| Crystal | Symmetry | System | Functional | Remark | Result |
|---|---|---|---|---|---|
| orthorhombic Zr$_{2}$ZnN(100) surface | Cmcm | 8.1 Å film | DFT-r2SCAN | - | surface formation energy 2.10 J m-2 |
| orthorhombic SrO$_{2}$ | Cmcm | - | GW (G0W0 from HSE06) | - | computed widest band gap in the vicinity of the Fermi level 5.696 eV; computed ε(lowest unoccupied) − ε(highest occupied) 5.696 eV |
| tetragonal CsLi$_{2}$Br$_{3}$ | P$\bar{4}$m2 | I incorporated on the Br sublattice (4-fold site), 1 in 24 | PET-OMat-S (machine-learned potential) | - | substitution energy E$_{sub}$ 0.73 eV |
| trigonal PdNi$_{2}$(10$\bar{1}$0) surface | P$\bar{3}$m1 | 4.5 Å film | EAM (force field) | - | surface formation energy 1.76 J m-2 |
| orthorhombic Mn$_{2}$Co$_{3}$Al(100) surface | Cmmm | 7.9 Å film | DFT-PBEsol | - | magnetic moment per atom 1.38 μ_B/atom |
| Fe11Si5 | Pm-3m | Sb substituting for Si (site 2 of 3), 1 in 10 | DFT-PBEsol | - | unit-cell edge length a 5.551 Å; ⟨d⟩ from the doped site to its 8 NNs 2.501 Å; atomic volume change ΔΩ/Ω$_{0}$ 2.688 % |
| orthorhombic Al$_{4}$GeSiO$_{10}$ | Amm2 | - | DFT-HSE06 | - | unit-cell edge length a 9.253 Å; cell length b 3.551 Å; unit-cell parameter c 9.237 Å |
| hexagonal Ti$_{2}$PtCuAl$_{2}$(11$\bar{2}$0) surface | P$\bar{6}$m2 | 6.5 Å film | DFT-HSE06 | - | DOS near E$_{F}$ (about ±0.2 eV) 0.680 states/eV per atom |
| monoclinic AuAgS$_{4}$ | P2/c | - | DFT-r2SCAN | - | unit-cell edge length a 8.052 Å; cell length b 4.240 Å; unit-cell parameter c 8.661 Å |
| monoclinic SrCaAg(001) surface | C2/m | 21.7 Å film | r2SCAN+SOC | - | DOS near E$_{F}$ (about ±0.2 eV) 0.780 states/eV per atom |
| rhombohedral ScZr$_{4}$Ni$_{5}$Sn$_{5}$ | R3m | neutral Sn vacancy (site 3 of 5), 45-atom cell, from the pure elements | DFT-HSE06 | doubtful: it includes the strain energy of another functional's geometry | formation enthalpy 4.92 eV |
| monoclinic CaY$_{2}$Se$_{4}$ | P2/m | - | DFT-HSE06 | - | computed widest band gap in the vicinity of the Fermi level 2.014 eV; computed ε(lowest unoccupied) − ε(highest occupied) 2.014 eV |
| tetragonal InBi | P4/nmm | Li incorporated on the In sublattice, 1 in 16 | DFT-PBEsol | - | DOS near E$_{F}$ (about ±0.4 eV) 0.388 states/eV per atom |
| Fe2Pd7 | Fmmm | neutral Pd vacancy (next to 4 Fe and 8 Pd), 27-atom cell, Fe-rich | DFT-r2SCAN | - | formation enthalpy 1.08 eV |
| tetragonal CsCaHF$_{2}$ | P4/mmm | - | PET-MAD-S 1.6 (machine-learned potential) | - | cell volume per atom 18.7 Å³ per atom |
| tetragonal ZrNi$_{4}$P$_{2}$ | P4$_{2}$/mnm | neutral Zr vacancy, 28-atom cell | DFT-PBEsol | - | DOS near E$_{F}$ (about ±0.4 eV) 0.682 states/eV per atom |
| hexagonal BaZnSn | P6$_{3}$/mmc | Ga incorporated on the Zn sublattice, 1 in 8 | r2SCAN+SOC | - | substitution energy E$_{sub}$ -0.07 eV |
| RuIrS4 | P21/c | - | DFT-HSE06 | doubtful: it includes the strain energy of another functional's geometry | formation energy per atom -0.56 eV per atom |
| Sr$_{2}$Zn$_{3}$O$_{5}$ | - | (010)-oriented film, about 8 Å thick (on the ordered crystal's own axes), with Cd for the outermost Zn | sX-LDA | - | electron affinity χ 2.85 eV |
| MgAuCu2 | I4/mmm | (100) surface, 3.9 Å film | HSEsol+SOC | - | work function Φ 4.08 eV |
| tetragonal MoNi$_{14}$Ge | P4/mmm | neutral Ni vacancy (site 2 of 5), 32-atom cell | DFT-PBEsol | - | average nearest-neighbor outward relaxation at the defect site -0.020 Å; maximum change in position of a host atom 0.050 Å |
| BaSr2RhO5 | Immm | (100) surface, 5.7 Å film | DFT-r2SCAN | - | magnetic moment per atom 0.19 μ_B/atom |
| monoclinic Hf$_{2}$S$_{2}$SeTe | Pm | isolated sheet, 2 layers | r2SCAN+D3(BJ) | - | average nearest-neighbor distance ⟨d$_{NN}$⟩ 2.610 Å; vertical distance between the top and bottom atoms 9.830 Å; average interlayer distance d 6.373 Å |
| hexagonal CaBSi | P$\bar{6}$m2 | - | r2SCAN+rVV10 | - | computed band gap 0.00 eV |